{"formula": "free-standing (101) slab of polar orthorhombic (Pca21) Hf0.5Zr0.5O2 with 8 cation layers", "case": "c-axis polarization, alternating hafnium and zirconium planes, uptake of 2 H2O per face, negative face gaining 1 H⁺ from the positive face, both per 37 Å² cell", "xc": "r2SCAN+rVV10", "remark": "not checked against measurements; the bare film is only metastable", "E_ads(H2O) per cell vs. the bare slab (negative = favourable) [eV]": -8.527}
{"formula": "freestanding (001)-oriented monoclinic ZrO2 (P21/c) thin film with a thickness of 2 cation layers", "case": "2 F in place of one O, substitution density 2 per 27 Å² on each surface", "xc": "one-shot HSE06 on r2SCAN+rVV10 orbitals and geometries", "remark": "not checked against measurements; the bare film is only metastable", "substitution energy per O replaced with 2 F, relative to the clean slab, with HF as reactant and H2O as by-product (negative if exothermic) [eV]": -2.257, "ionization energy shift with respect to the bare film (referenced to the bulk band edge, average of both faces) [eV]": 2.48}
{"formula": "a free-standing (100) film of 6 cation layers cut from polar orthorhombic (Pca21) HfO2", "case": "polar axis c, with 2 × (O replaced by 2 F) on each face per 25 Å² cell", "xc": "one-shot HSE06 on r2SCAN+rVV10 orbitals and geometries", "remark": "not checked against measurements; the bare film is only metastable", "substitution energy per O replaced with 2 F, relative to the clean slab, with HF as reactant and H2O as by-product (negative if exothermic) [eV]": -2.055, "ionization energy shift with respect to the bare film (referenced to the bulk band edge, average of both faces) [eV]": 1.42}